Simulation summary

When a (100) slab of W3Zr3N4 (C2, #5) (15.7 Å film) is calculated with HSE12s (remark: doubtful: it includes the strain energy of another functional's geometry), the surface energy is 2.1 J/m2.

We ran DFT (PBEsol) on a (100) slab of AlMn5 (Cmmm, #65) (7.8 Å film) (remark: doubtful) and found that its surface energy is 2.9 J/m2.